- Sc2HfInC [P4/mmm], +1.5% uniaxial strain along [110], other dimensions held: HISS+SOC density of states within about 0.2 eV of the Fermi energy 0.323 states/eV per atom, total energy per atom referenced to zero strain 3.154 meV per atom, σ_uniaxial (tensile > 0) 3.603 GPa
- SnTi [I4/mmm]: HSE06 hybrid DFT density of states within about 0.2 eV of the Fermi energy 0.748 states/eV per atom, average Fermi velocity 4.117 10⁵ m/s
- MgHg3O4 [P-43m]: r2SCAN meta-GGA density of states within about 0.2 eV of the Fermi energy 0.197 states/eV per atom
- RhIr₃Co₂Ta₂ [Fmmm]: r2SCAN meta-GGA density of states within about 0.2 eV of the Fermi energy 0.460 states/eV per atom
- Cu₄TiAgPt₄ [Pmmm], under 20 GPa: optB88-vdW density of states within about 0.2 eV of the Fermi energy 0.484 states/eV per atom
- AgZn2Ga [R3m], +3.38% shear strain between [1-100] and [11-20]: r2SCAN+rVV10 density of states within about 0.2 eV of the Fermi energy 0.263 states/eV per atom, average Fermi velocity 10.34 10⁵ m/s
- CrMoTa₂ [Fm3̄m]: DFT-LDA density of states within about 0.2 eV of the Fermi energy 0.842 states/eV per atom, average Fermi velocity 5.598 10⁵ m/s
- AlZn₂Y [Amm2]: DFT (PBEsol) density of states within about 0.2 eV of the Fermi energy 0.347 states/eV per atom, VRH shear modulus G 55.66 GPa, VRH Young's modulus 136.5 GPa, polycrystalline Poisson's ratio ν (Hill average) 0.226, polycrystalline longitudinal sound velocity 5.261 km s⁻¹, isotropic aggregate VS 3.131 km s⁻¹
- NiTi₂B₂ [Cmmm]: TM density of states within about 0.2 eV of the Fermi energy 0.643 states/eV per atom
- SiP [P63/mmc]: mTASK density of states within about 0.2 eV of the Fermi energy 0.176 states/eV per atom, average Fermi velocity 11.75 10⁵ m/s
- SrMoIr [P4/nmm]: HSE12s density of states within about 0.2 eV of the Fermi energy 0.726 states/eV per atom, VRH shear modulus G 31.85 GPa, VRH Young's modulus 83.90 GPa, elastic stiffness constant C11 181.4 GPa, elastic stiffness constant C12 98.71 GPa, elastic stiffness constant C13 47.98 GPa
- AlMn₃Cr₂ [P4/mmm], +3% biaxial strain in (001), no Poisson relaxation: r2SCAN meta-GGA density of states within about 0.2 eV of the Fermi energy 0.498 states/eV per atom, total energy per atom referenced to zero strain 36.58 meV per atom, mean in-plane normal stress in the tension-positive convention 16.27 GPa
- Pt₂MnMgSr [I4̄m2]: DFT-LDA (remark: not the ground state) density of states within about 0.2 eV of the Fermi energy 0.413 states/eV per atom, DOS spin polarization near EF -31.77 %, largest atomic spin magnetic moment 3.731 Bohr magnetons
- LaNiC2 [Amm2]: vdW-DF-C09 density of states within about 0.2 eV of the Fermi energy 0.524 states/eV per atom, average Fermi velocity 2.916 10⁵ m/s
- Au₃Co [R3̄m]: DFT (PBEsol) density of states within about 0.2 eV of the Fermi energy 0.850 states/eV per atom, average Fermi velocity 3.912 10⁵ m/s, DOS spin polarization near EF -66.17 %, VRH shear modulus G 33.76 GPa, VRH Young's modulus 95.24 GPa, elastic stiffness constant C11 238.8 GPa
- In₄NP₃ [R3m], +3% biaxial strain in (0001), no Poisson relaxation: HSEsol (remark: doubtful: the average over energy may be far from the value at the Fermi level itself, and can even change the other way) density of states within about 0.2 eV of the Fermi energy 0.033 states/eV per atom
- SnPd₂Mg₂ [Immm]: HSE06 hybrid DFT density of states within about 0.2 eV of the Fermi energy 0.306 states/eV per atom
- Hf₄C₂SiSn [P6̄m2]: WC density of states within about 0.2 eV of the Fermi energy 0.318 states/eV per atom
- In₂Rh [P4/mmm], using the CoIn₂ cell parameters: r2SCAN meta-GGA density of states within about 0.2 eV of the Fermi energy 0.409 states/eV per atom, average Fermi velocity 8.451 10⁵ m/s, direction-averaged Drude plasma frequency 6.759 eV, basal-plane Drude plasma energy ħω_p 7.429 eV, c-axis Drude plasma frequency 5.165 eV, bulk resistivity × MFP, directional mean 10.20 10⁻¹⁶ Ω m²
- Zr2As2O [C2/m]: MS0 density of states within about 0.2 eV of the Fermi energy 0.169 states/eV per atom
- ScYTe [P4/nmm]: DFT-LDA (remark: doubtful: the average over energy may be far from the value at the Fermi level itself, and can even change the other way) density of states within about 0.2 eV of the Fermi energy 0.885 states/eV per atom
- GaCoMn₂ [F4̄3m], +2.4% biaxial strain parallel to (111): WC density of states within about 0.2 eV of the Fermi energy 1.126 states/eV per atom, average Fermi velocity 2.093 10⁵ m/s, DOS spin polarization near EF -38.65 %, largest atomic spin magnetic moment 3.088 Bohr magnetons
- TiW₄Ta₂ [R3̄m]: SOGGA density of states within about 0.2 eV of the Fermi energy 0.975 states/eV per atom
- YLu₃O [Pm3̄m], under 0.5 GPa: PBEsol+SOC density of states within about 0.2 eV of the Fermi energy 1.138 states/eV per atom
- Ti₃HfC₂N₂ [I4/mmm]: DFT (PBEsol) density of states within about 0.2 eV of the Fermi energy 0.316 states/eV per atom, VRH shear modulus G 202.0 GPa, VRH Young's modulus 486.4 GPa, elastic stiffness constant C11 565.5 GPa, elastic stiffness constant C12 118.6 GPa, elastic stiffness constant C13 120.2 GPa
- Zr₂Ta₃CN₄ [P3m1]: SCAN density of states within about 0.2 eV of the Fermi energy 0.512 states/eV per atom
- AuHf₄SiC₂ [P6̄m2], using the Ta₄AuSiC₂ cell parameters: r2SCAN+SOC density of states within about 0.2 eV of the Fermi energy 0.391 states/eV per atom
- Ti₂Hf₂CN [Pm]: DFT (PBEsol) density of states within about 0.2 eV of the Fermi energy 0.555 states/eV per atom, VRH shear modulus G 114.3 GPa, VRH Young's modulus 287.5 GPa, direction-averaged Drude plasma frequency 3.775 eV, bulk resistivity × MFP, directional mean 13.43 10⁻¹⁶ Ω m², polycrystalline Poisson's ratio ν (Hill average) 0.258
- Cu3BiTe4 [C2/m]: r2SCAN+SOC density of states within about 0.2 eV of the Fermi energy 0.397 states/eV per atom
- Sn₂In₂AuSb [R3̄m]: LDA (VWN) density of states within about 0.2 eV of the Fermi energy 0.400 states/eV per atom
- MoHfSi [P6̄2m], using the TaMoSi cell parameters: HSE06 hybrid DFT density of states within about 0.2 eV of the Fermi energy 0.650 states/eV per atom
- Sc₃As₂S [Immm], -3% biaxial strain parallel to (100): DFT-LDA (remark: doubtful: the average over energy may be far from the value at the Fermi level itself, and can even change the other way) density of states within about 0.2 eV of the Fermi energy 0.286 states/eV per atom